Calculated properties

Compound, Symmetry, Case, Theory, Result
barium lanthanum aluminum germanide (BaLaAl2Ge2), P-3m1, "Ni_Al center, site fraction 1/8", vdW-DF-cx, mean density of states in a window of roughly ±0.4 eV centred on E_F 0.479 states/eV per atom
magnesium titanium indium sulfide (Mg2TiIn3S8), R-3m, -, r2SCAN, mean density of states in a window of roughly ±0.4 eV centred on E_F 0.115 states/eV per atom; near-E_F spin polarization 90.85 %; maximum local spin moment 0.821 Bohr magnetons